Calculated properties

Calculations on the surface step Ir(acac)3* → Ir(CH3C(O)CC(CH3)O)(acac)2* + H* on a slab of Ir(211) carrying 2.2 preadsorbed B atoms per nm² (1.82 nm² cell, acac: acetylacetonate) with rev-vdW-DF2 yield a length of the breaking C-H bond in the transition state of 1.64 angstrom, an imaginary frequency of the transition state (magnitude, rigid slab) of 1014 cm⁻¹, a Bader charge on the adsorbate in the transition state (net) of -0.06 e and a ZPVE correction to the forward barrier height of -0.21 eV.
With rev-vdW-DF2, we obtain for the reaction Ru(EtCp)(dmpd)* → Ru(CH3C(CH2)CHC(CH2)CH2)(EtCp)* + H* on Ru(10-15) precovered with 1.2 (EtCp) per nm² (1.69 nm² cell, dmpd: 2,4-dimethylpentadienyl) a length of the breaking C-H bond in the transition state of 1.56 angstrom, an imaginary frequency of the transition state (magnitude, rigid slab) of 584 cm⁻¹, a Bader charge on the adsorbate in the transition state (net) of -0.48 e and a ZPVE correction to the forward barrier height of -0.16 eV.
With rev-vdW-DF2, we obtain for the surface reaction CH2CHCH(ads) + O(ads) → CHCHCH(ads) + OH(ads) on Pt(111) a length of the breaking C-H bond in the transition state of 1.26 angstrom, a H···O distance in the TS geometry (bond making) of 1.37 angstrom, an imaginary frequency of the transition state (magnitude, rigid slab) of 946 cm⁻¹, a Bader charge on the adsorbate in the transition state (net) of -0.59 e and a ZPVE correction to the forward barrier height of -0.13 eV.
With rev-vdW-DF2, we obtain for the reaction Co(iPr-amd)2* → Co(CH3CH(CH3)NC(CH3)NC(CH3)CH3)(iPr-amd)* + H* on Co/Si-terminated CoSi(100) precovered with 3.8 I per nm² (1.56 nm² cell, iPr-amd: N,N'-diisopropylacetamidinate) (remark: the program warned about an electronic state; the search may have missed a lower arrangement of the layer) a length of the breaking C-H bond in the transition state of 1.82 angstrom, an imaginary frequency of the transition state (magnitude, rigid slab) of 202 cm⁻¹, a Bader charge on the adsorbate in the transition state (net) of 0.62 e and a ZPVE correction to the forward barrier height of -0.15 eV.
With rev-vdW-DF2, we obtain for the reaction Ti(CH3)2Cp2* → Ti(cyclo[CCHCHCHCH])(CH3)2(Cp)* + H* on Si-terminated C54-TiSi2(111) precovered with 5.5 I per nm² (1.82 nm² cell) (remark: the surface itself rearranges; the layer rearranges into a higher form than its reference, and a lower one may exist) a length of the breaking C-H bond in the transition state of 1.62 angstrom, an imaginary frequency of the transition state (magnitude, rigid slab) of 971 cm⁻¹, a Bader charge on the adsorbate in the transition state (net) of -0.66 e and a ZPVE correction to the forward barrier height of -0.20 eV.
With rev-vdW-DF2, we obtain for CH2CCH* → CH2CC* + H*, Al/Cu-terminated η2-CuAl(001), axes b < c < a a length of the breaking C-H bond in the transition state of 1.71 angstrom, an imaginary frequency of the transition state (magnitude, rigid slab) of 602 cm⁻¹, a Bader charge on the adsorbate in the transition state (net) of -2.00 e and a ZPVE correction to the forward barrier height of -0.16 eV.
With rev-vdW-DF2, we obtain for the reaction Sc(Me-amd)Cp2* → Sc(cyclo[CCHCHCHCH])(Me-amd)(Cp)* + H* on Sc/Si-terminated ScSi(010) (axes c < a < b) (Me-amd: N,N'-dimethylacetamidinate) a length of the breaking C-H bond in the transition state of 1.67 angstrom, an imaginary frequency of the transition state (magnitude, rigid slab) of 1003 cm⁻¹, a Bader charge on the adsorbate in the transition state (net) of -1.61 e and a ZPVE correction to the forward barrier height of -0.18 eV.
With rev-vdW-DF2, we obtain for the reaction Ni(dmap)2* → Ni(CH3N(CH3)CH2C(CH3)O)(dmap)* + H* on Al-terminated Ni2Al3(10-11) (dmap: 1-dimethylamino-2-propoxide) a length of the breaking C-H bond in the transition state of 2.22 angstrom, an imaginary frequency of the transition state (magnitude, rigid slab) of 198 cm⁻¹, a Bader charge on the adsorbate in the transition state (net) of -3.72 e and a ZPVE correction to the forward barrier height of -0.23 eV.
With rev-vdW-DF2, we obtain for the surface reaction Rh(CH2CHCH2)3_ads → Rh(CH2CHCH2)2(CH2CHCH)_ads + H_ads on Rh(211) with 7.9 × 10¹⁴ cm⁻² of preadsorbed O (simulation cell of 1.78 nm² in the surface plane) a length of the breaking C-H bond in the transition state of 1.48 angstrom, an imaginary frequency of the transition state (magnitude, rigid slab) of 730 cm⁻¹, a Bader charge on the adsorbate in the transition state (net) of 0.28 e and a ZPVE correction to the forward barrier height of -0.16 eV.
Calculations on the decomposition of surface-bound Pt(CH2CHCH2)2 to surface-bound Pt(CH2CHCH2)(CH2CHCH) and H on Si-terminated PtSi(011) (b < a < c) bearing an Cl precoverage of 5.7 per nm² (simulation cell of 1.58 nm² in the surface plane) with rev-vdW-DF2 (remark: the layer rearranges into a higher form than its reference, and a lower one may exist; the barrier may be too low, as DFT didn't follow the whole path) yield a length of the breaking C-H bond in the transition state of 1.62 angstrom, an imaginary frequency of the transition state (magnitude, rigid slab) of 582 cm⁻¹, a Bader charge on the adsorbate in the transition state (net) of -1.23 e and a ZPVE correction to the forward barrier height of -0.17 eV.
Calculations on CH3C(CH3)CH3(a) → CH3C(CH2)CH3(a) + H(a) on Si-terminated t-WSi2(112) predosed to a coverage of 7.2 N atoms/nm² (simulation cell of 1.24 nm² in the surface plane) with rev-vdW-DF2 (remark: the surface itself rearranges) yield a length of the breaking C-H bond in the transition state of 1.88 angstrom, an imaginary frequency of the transition state (magnitude, rigid slab) of 230 cm⁻¹, a Bader charge on the adsorbate in the transition state (net) of -0.49 e and a ZPVE correction to the forward barrier height of -0.13 eV.